formula	case	functional	remark	result
trimethylgallium molecule adsorbed on the bare (111) surface of Cu$_2$O	non-dissociative adsorption, θ = 0.81 nm⁻²	r2SCAN+rVV10	partly dissociated, with a bond stretched by over 18%; at best metastable, as a reacted form is lower in r2SCAN+rVV10	sum of the net atomic Bader charges over the adsorbate 0.20 e; adsorption-induced change in vacuum level, ΔE$_{vac}$ -0.30 eV
SiMe3(NHSiMe3) adsorbed on amorphous Si3N4 with 4.3 NH2 and 4.3 NH per nm²	non-dissociative adsorption, θ = 0.86 nm⁻²	r2SCAN+rVV10	one small patch, and a learned potential made the glass; the surface is metastable, as it has a lower form	sum of the net atomic Bader charges over the adsorbate -0.03 e; adsorption-induced change in vacuum level, ΔE$_{vac}$ 0.50 eV
HNEt2 adsorbed on bare CoSi2(111), ending in a Si-Co-Si trilayer	non-dissociative adsorption, θ = 0.91 nm⁻²	r2SCAN+rVV10	-	sum of the net atomic Bader charges over the adsorbate -0.02 e; Δφ upon adsorption -1.44 eV
RhCl adsorbed on Rh(111)	-	rev-vdW-DF2	-	Bader net charge Q$_{ads}$ -0.21 e; Δφ on adsorption at 1.01 nm² per adsorbate -0.11 eV; ω$_{max}$ of the adsorbate (harmonic) 238 cm⁻¹
SiH$_3$(ads) on Ru(0001) with an initial acetylacetonate coverage of 1.9 per nm²	1.59 nm² cell, acac: acetylacetonate	rev-vdW-DF2	a bond is so stretched that an adsorbate may be little more than its pieces	Bader net charge Q$_{ads}$ 0.15 e; work function shift upon adsorption -0.13 eV; ω$_{max}$ of the adsorbate (harmonic) 2085 cm⁻¹
CH4 adsorbed on bare monoclinic ZrO2(-111)	coverage 0.75 per nm², intact	r2SCAN+rVV10	-	sum of the net atomic Bader charges over the adsorbate 0.00 e; adsorption-induced change in vacuum level, ΔE$_{vac}$ -0.15 eV
CH$_3$ adsorption complex on fully NH-terminated TiN(111), the NH sitting in the following N layer positions	non-dissociative adsorption, θ = 1.08 nm⁻²	r2SCAN+rVV10	an idealized termination; at best metastable, as a reacted form is lower in r2SCAN+rVV10; a bond of the surface opens	sum of the net atomic Bader charges over the adsorbate 0.33 e; Δφ upon adsorption 0.02 eV; absolute net spin population of the adsorbate from Hirshfeld analysis 0.00 Bohr magnetons
Al(acac)I adsorbed on Al-terminated θ-CuAl2(001)	acac: acetylacetonate	rev-vdW-DF2	the surface itself rearranges	Bader net charge Q$_{ads}$ -2.07 e; Δφ on adsorption at 1.46 nm² per adsorbate 0.24 eV; ω$_{max}$ of the adsorbate (harmonic) 3067 cm⁻¹
CH2C(O)CC(CH)O adsorbed on Ir(211)	-	rev-vdW-DF2	-	Bader net charge Q$_{ads}$ -0.83 e; Δφ on adsorption at 1.09 nm² per adsorbate 0.23 eV; ω$_{max}$ of the adsorbate (harmonic) 3072 cm⁻¹
AlHI adsorbed on Cu(111)	-	rev-vdW-DF2	an adsorbate has partly split	Bader net charge Q$_{ads}$ 0.61 e; Δφ on adsorption at 0.9 nm² per adsorbate -0.18 eV; ω$_{max}$ of the adsorbate (harmonic) 1866 cm⁻¹
Ni(CH3C(O)CHC(CH2)O)(acac) adsorbed on Ni/Si-terminated NiSi(111)	acac: acetylacetonate	rev-vdW-DF2	close to its periodic image, so may depend on the cell's size	Bader net charge Q$_{ads}$ -3.08 e; Δφ on adsorption at 1.54 nm² per adsorbate -0.82 eV; ω$_{max}$ of the adsorbate (harmonic) 3105 cm⁻¹
HF on fluorinated anatase TiO$_2$(101) (5.2 terminal and 5.2 bridging F per nm²)	non-dissociative adsorption, θ = 0.86 nm⁻²	r2SCAN+rVV10	-	sum of the net atomic Bader charges over the adsorbate -0.01 e; adsorption-induced change in vacuum level, ΔE$_{vac}$ 0.08 eV
Ga(NMe2)3 adsorbed on bare β-Ga2O3(010)	non-dissociative adsorption, θ = 0.73 nm⁻²	r2SCAN+rVV10	the surface is metastable, as it has a lower form; at best metastable, as a reacted form is lower in r2SCAN+rVV10	sum of the net atomic Bader charges over the adsorbate 0.26 e; adsorption-induced change in vacuum level, ΔE$_{vac}$ -1.25 eV
atomic I adsorbed on α-cristobalite SiO2(101) with 4.9 single silanols per nm²	adsorbate surface density 0.61 × 10¹⁸ m⁻²	r2SCAN+rVV10	-	sum of the net atomic Bader charges over the adsorbate -0.01 e; adsorption-induced change in vacuum level, ΔE$_{vac}$ -0.03 eV; absolute net spin population of the adsorbate from Hirshfeld analysis 0.86 Bohr magnetons
atomic F adsorbed on Mo(321) precovered with 16.2 Si per nm²	1.11 nm² cell	rev-vdW-DF2	the surface itself rearranges	Bader net charge Q$_{ads}$ -0.86 e; work function shift upon adsorption 0.24 eV; ω$_{max}$ of the adsorbate (harmonic) 622 cm⁻¹
HCl adsorbed on diamond(111), with one H on each top C atom	coverage 1.14 per nm², intact	r2SCAN+rVV10	-	sum of the net atomic Bader charges over the adsorbate -0.02 e; adsorption-induced change in vacuum level, ΔE$_{vac}$ 0.45 eV
SnEt4 adsorbed on hydroxylated α-Al2O3(0001), with 15.3 bridging OH per nm²	non-dissociative adsorption, θ = 0.73 nm⁻²	r2SCAN+rVV10	-	sum of the net atomic Bader charges over the adsorbate 0.00 e; adsorption-induced change in vacuum level, ΔE$_{vac}$ 0.00 eV
CH3N(CH3)CH2CHN(CH)CH3 adsorbed on Al/Co-terminated CoAl(110)	-	rev-vdW-DF2	-	Bader net charge Q$_{ads}$ -0.56 e; Δφ on adsorption at 0.91 nm² per adsorbate -1.75 eV; ω$_{max}$ of the adsorbate (harmonic) 3032 cm⁻¹
CHC on Co/Si-terminated CoSi(100) in the presence of preadsorbed silicon (15.4 × 10¹⁴ atoms/cm²)	surface cell area 1.17 nm²	rev-vdW-DF2	the surface itself rearranges	Bader net charge Q$_{ads}$ -2.78 e; work function shift upon adsorption 0.05 eV; ω$_{max}$ of the adsorbate (harmonic) 2959 cm⁻¹
InCl3 adsorbed on hydroxylated bixbyite In2O3(111), with 3.4 bridging OH per nm²	coverage 0.56 per nm², intact	r2SCAN+rVV10	-	sum of the net atomic Bader charges over the adsorbate -0.14 e; adsorption-induced change in vacuum level, ΔE$_{vac}$ 1.19 eV
InMe3 adsorbed on bare GaN(10-10)	coverage 1.01 per nm², intact	r2SCAN+rVV10	at best metastable, as a reacted form is lower in r2SCAN+rVV10	sum of the net atomic Bader charges over the adsorbate -0.03 e; adsorption-induced change in vacuum level, ΔE$_{vac}$ -0.05 eV
SiH3(NiPr2) adsorbed on Si(111), with one H on each top Si atom	coverage 0.87 per nm², intact	r2SCAN+rVV10	-	sum of the net atomic Bader charges over the adsorbate 0.00 e; adsorption-induced change in vacuum level, ΔE$_{vac}$ -0.26 eV
SiMe3(NHSiMe3) adsorbed on hydroxylated rutile SnO2(110), with 4.7 terminal OH and 4.7 bridging OH per nm²	non-dissociative adsorption, θ = 0.78 nm⁻²	r2SCAN+rVV10	-	sum of the net atomic Bader charges over the adsorbate 0.06 e; adsorption-induced change in vacuum level, ΔE$_{vac}$ -0.21 eV
SiCl adsorbate on a Si/Ti-terminated (131) slab of C54-type TiSi$_2$ (bulk axes a < b < c)	-	rev-vdW-DF2	some starts fell apart, so it may be short-lived	Bader net charge Q$_{ads}$ -0.42 e; Δφ on adsorption at 1.11 nm² per adsorbate 0.33 eV; ω$_{max}$ of the adsorbate (harmonic) 519 cm⁻¹
RuI adsorbed on Ru/Si-terminated CsCl-type RuSi(110)	-	rev-vdW-DF2	-	Bader net charge Q$_{ads}$ -0.73 e; Δφ on adsorption at 0.97 nm² per adsorbate -0.08 eV; ω$_{max}$ of the adsorbate (harmonic) 200 cm⁻¹
NH on the mixed aluminum/rhodium-terminated RhAl (110) surface	-	rev-vdW-DF2	-	Bader net charge Q$_{ads}$ -1.31 e; Δφ on adsorption at 1.01 nm² per adsorbate -0.33 eV; ω$_{max}$ of the adsorbate (harmonic) 3386 cm⁻¹
MoH2Cp adsorbed on Mo/Si-terminated tetragonal MoSi2(110)	-	rev-vdW-DF2	-	Bader net charge Q$_{ads}$ -0.45 e; Δφ on adsorption at 1.25 nm² per adsorbate -0.47 eV; ω$_{max}$ of the adsorbate (harmonic) 3148 cm⁻¹
CHF$_3$(ads) on surface-fluorinated wurtzite-structure ZnO(10$\bar{1}$0) with 11.9 F per 100 Å²	non-dissociative adsorption, θ = 0.75 nm⁻²	r2SCAN+rVV10	the surface is metastable, as it has a lower form	sum of the net atomic Bader charges over the adsorbate -0.01 e; adsorption-induced change in vacuum level, ΔE$_{vac}$ -0.31 eV
NH$_3$ adsorbate on a substrate-free WSe$_2$ monolayer	non-dissociative adsorption, θ = 0.66 nm⁻²	r2SCAN+rVV10	-	sum of the net atomic Bader charges over the adsorbate 0.02 e; adsorption-induced change in vacuum level, ΔE$_{vac}$ -0.41 eV
Mo/N-terminated β-Mo$_2$N(001) with adsorbed CHCHCHCHCC	-	rev-vdW-DF2	-	Bader net charge Q$_{ads}$ -1.89 e; Δφ on adsorption at 1.08 nm² per adsorbate -0.05 eV; ω$_{max}$ of the adsorbate (harmonic) 3029 cm⁻¹
AlCl3 on Al/Ni-terminated NiAl(110) with 12.8 preadsorbed Al atoms/nm²	slab cell with a surface area of 0.94 nm²	rev-vdW-DF2	-	Bader net charge Q$_{ads}$ -1.10 e; work function shift upon adsorption 0.51 eV; ω$_{max}$ of the adsorbate (harmonic) 494 cm⁻¹
Sn(NMe2)4 adsorbed on a free monolayer of MoS2, with one top S in 16 missing	non-dissociative adsorption, θ = 0.72 nm⁻²	r2SCAN+rVV10	-	sum of the net atomic Bader charges over the adsorbate 0.05 e; adsorption-induced change in vacuum level, ΔE$_{vac}$ -0.47 eV